Computed values

H/Ge(001)-(2×1), neutral Te atom on Ge's site, 1.28 nm² cell by HSE06-D3(BJ)//r²SCAN+rVV10 (remark: r2SCAN+rVV10 missed its lab check; includes a rearrangement of the surface; its electronic state is in doubt; other bonds change too) → segregation energy from the ninth atomic layer to the top atomic layer (negative if favourable) -0.88 eV
biaxially strained (−3.0%) clean Ge(001)-(2×1), neutral Se atom on Ge's site, 1.20 nm² cell by HSE06-D3(BJ)//r²SCAN+rVV10 (remark: r2SCAN+rVV10 missed its lab check; its electronic state is in doubt; may include the trapping of the dopant's carrier) → segregation energy from the ninth atomic layer to the top atomic layer (negative if favourable) -3.46 eV, segregation energy from the ninth atomic layer to the second atomic layer (negative if favourable) -1.95 eV, segregation energy from the ninth atomic layer to the third atomic layer (between the dimer rows) (negative if favourable) -0.79 eV, segregation energy from the ninth atomic layer to the third atomic layer (under a dimer row) (negative if favourable) -1.52 eV, segregation energy from the ninth atomic layer to the fourth atomic layer (between the dimer rows) (negative if favourable) -0.67 eV, segregation energy from the ninth atomic layer to the sixth atomic layer (negative if favourable) -0.19 eV
biaxially strained (−3.0%) clean Si(001)-(2×1), neutral S atom on Si's site, 2.22 nm² cell by RPBE//r²SCAN+rVV10 (remark: r2SCAN+rVV10 missed its lab check; may include the trapping of the dopant's carrier) → segregation energy from the ninth atomic layer to the top atomic layer (negative if favourable) -2.92 eV, segregation energy from the ninth atomic layer to the second atomic layer (negative if favourable) -1.03 eV, segregation energy from the ninth atomic layer to the third atomic layer (between the dimer rows) (negative if favourable) -0.14 eV, segregation energy from the ninth atomic layer to the fourth atomic layer (between the dimer rows) (negative if favourable) -0.24 eV
Cl-covered Ge(001)-2×1, neutral N atom on Ge's site, 1.28 nm² cell by r²SCAN+rVV10 (remark: this method missed its lab check) → segregation energy from the ninth atomic layer to the top atomic layer (negative if favourable) 0.81 eV, segregation energy from the ninth atomic layer to the third atomic layer (under a dimer row) (negative if favourable) -0.51 eV, segregation energy from the ninth atomic layer to the fourth atomic layer (under a dimer row) (negative if favourable) -0.36 eV, segregation energy from the ninth atomic layer to the sixth atomic layer (negative if favourable) -0.04 eV, segregation energy from the ninth atomic layer to the top atomic layer, with that site's Cl gone to the gas as ½ Cl2 (negative if favourable) 0.20 eV
Si(001)-(2×1):H at an in-plane strain of −1.5%, neutral Te atom on Si's site, 2.29 nm² cell by rev-vdW-DF2//r²SCAN+rVV10 (remark: r2SCAN+rVV10 missed its lab check) → segregation energy from the ninth atomic layer to the top atomic layer (negative if favourable) -0.78 eV, segregation energy from the ninth atomic layer to the second atomic layer (negative if favourable) -0.31 eV, segregation energy from the ninth atomic layer to the third atomic layer (between the dimer rows) (negative if favourable) 0.03 eV, segregation energy from the ninth atomic layer to the fourth atomic layer (between the dimer rows) (negative if favourable) -0.07 eV, segregation energy from the ninth atomic layer to the fourth atomic layer (under a dimer row) (negative if favourable) 0.21 eV, segregation energy from the ninth atomic layer to the sixth atomic layer (negative if favourable) 0.01 eV
diamond(001)-2×1, clean, neutral Sn atom on C's site, 1.01 nm² cell by HSE06-D3(BJ)//r²SCAN+rVV10 (remark: r2SCAN+rVV10 missed its lab check; a structure isn't fully relaxed; includes a rearrangement of the surface; its electronic state is in doubt) → segregation energy from the ninth atomic layer to the top atomic layer (negative if favourable) -12.19 eV